Computed values

Within r2SCAN, FeNa2CsAs2 (C2/m, No. 12) is found to have a ΔEf of -0.45 eV per atom.
ZnMn3CsSb3 (Pma2, No. 28) was studied in r2SCAN, where its ΔEf equals -0.34 eV per atom.
Within r²SCAN+U, Ni8Sr8O23 (P6_3/mmc, No. 194) is found to have a ΔEf of -1.83 eV per atom.
KAs4O6Br (P6/mmm, No. 191) was studied in PBE, where its ΔEf equals -1.31 eV per atom.
Within r²SCAN+rVV10, GaCsGeTe4 (C2, No. 5) is found to have a ΔEf of -0.52 eV per atom.
BaMg2CdIn (I4mm) was studied in r2SCAN, where its ΔEf equals -0.32 eV per atom.
Within HSE06, Ta2Nd2O7Cl2 (C2/m, No. 12) is found to have a ΔEf of -3.11 eV per atom.
Within r2SCAN, Ni2CuF6 (P4_2/mnm, No. 136) is found to have a ΔEf of -2.10 eV per atom.
Within r²SCAN+U, CoBa2SbO6 (C2/m, No. 12) is found to have a ΔEf of -2.27 eV per atom.
Within r2SCAN, Ta2EuRbO7 (P4/mmm, No. 123) is found to have a ΔEf of -3.02 eV per atom.
Within PBE, Rb3BiF6 (Fm-3m) is found to have a ΔEf of -2.59 eV per atom.
LaMgIr2Si (P4/nmm) was studied in PBE, where its ΔEf equals -0.86 eV per atom.
Ca3Au4Cd (Im-3m) was studied in r2SCAN, where its ΔEf equals -0.66 eV per atom.
AgRe2O8 (P-1) was studied in r2SCAN, where its ΔEf equals -1.41 eV per atom.
Within r²SCAN+rVV10, Ga2CaAs2 (R-3m, No. 166) is found to have a ΔEf of -0.77 eV per atom.
In experiments on Mn2O3 (bixbyite, Ia-3), the formation enthalpy is -959 kJ/mol (298 K). Within r²SCAN+U, Mn2O3 (Ibca, No. 73) is found to have a ΔEf of -2.01 eV per atom.